r2SCAN meta-GGA predicts that HfTi5Mo2Ga4 (space group C2/m) (+1.6% biaxial strain in the (001) plane) has a largest Hf–ligand distance in the first coordination shell of 3.468 Å and a relative change in the (001) interplanar spacing of -1.107 %. rSCAN gives WC-type ZrTe (+2.4% biaxial strain parallel to (10-10), zero out-of-plane strain) a DOS within ~0.2 eV of EF of 0.151 states/eV per atom, a mean magnitude of the group velocity on the Fermi surface of 2.799 10⁵ m/s, an E(ε) − E(0) of 20.05 meV atom⁻¹ and a ⟨σ∥⟩ (tension positive) of 5.285 GPa.